Calculated properties

Within optPBE-vdW, CoBi2O6 (P-31m) is found to have a DOS within ~0.2 eV of E$_{F}$ of 0.443 states/eV per atom, a spin polarisation near the Fermi level of -70.29 % and a maximum site-projected spin moment of 2.495 μB. orthorhombic Nb-Fe compound Nb$_{8}$Fe (Fmmm) (at 8 GPa) was studied in vdW-DF2, where its DOS within ~0.2 eV of E$_{F}$ equals 0.931 states/eV per atom. Within vdW-DF3-opt1, La2Cu2AlGa5 (Amm2) (+2.4% uniaxial strain along [001]) is found to have a DOS within ~0.2 eV of E$_{F}$ of 0.344 states/eV per atom. Within DFT (LDA), tetragonal ordered Ga$_{0.25}$Sc$_{0.25}$In$_{0.5}$N (I$\bar{4}$m2) is found to have a DOS within ~0.2 eV of E$_{F}$ of 0.045 states/eV per atom. Mg6CuGa2 (P-62m) was studied in DFT (LDA), where its DOS within ~0.2 eV of E$_{F}$ equals 0.382 states/eV per atom. trigonal ordered Ga$_{1.5}$Al$_{0.5}$NAs (P3m1) was studied in DFT-HSE06, where its DOS within ~0.2 eV of E$_{F}$ equals 0.060 states/eV per atom. Within DFT-PBEsol, In4GaAs3Sb2 (Imm2) (+1.5% biaxial strain in the (010) plane) is found to have a DOS within ~0.2 eV of E$_{F}$ of 0.547 states/eV per atom, a total energy per atom referenced to zero strain of 4.481 meV atom⁻¹ and a ⟨σ$_{∥}$⟩ (tension positive) of 2.047 GPa. NbTa2Fe3 (P4/mmm) was studied in DFT-r2SCAN, where its DOS within ~0.2 eV of E$_{F}$ equals 0.689 states/eV per atom, its spin polarisation near the Fermi level equals 57.09 %, its maximum site-projected spin moment equals 1.697 μB and its orbital magnetic moment of the most magnetic element equals 0.028 μB. Within AM05, MnCo2Tl3 (P4/mmm) is found to have a DOS within ~0.2 eV of E$_{F}$ of 0.968 states/eV per atom, a spin polarisation near the Fermi level of -35.40 % and a maximum site-projected spin moment of 3.362 μB. monoclinic Ir-Pt-Ni compound Ir$_{5}$Pt$_{3}$Ni$_{2}$ (Cm) (Cm order with 48% unlike pairs) was studied in DFT-r2SCAN, where its DOS within ~0.2 eV of E$_{F}$ equals 1.203 states/eV per atom and its relative energy vs. the Cm ordering with 52% heteroatomic pairs equals -2.492 meV atom⁻¹. tetragonal Mo$_{2}$V$_{2}$FeCoGa$_{2}$ (P$\bar{4}$m2) was studied in DFT-PBEsol, where its DOS within ~0.2 eV of E$_{F}$ equals 0.977 states/eV per atom, its spin polarisation near the Fermi level equals -45.14 % and its maximum site-projected spin moment equals 1.225 μB. Within DFT-r2SCAN, In6GaBi (P4/mmm) (-3% biaxial strain in the (100) plane) is found to have a DOS within ~0.2 eV of E$_{F}$ of 0.450 states/eV per atom and a ⟨σ$_{∥}$⟩ (tension positive) of 0.183 GPa.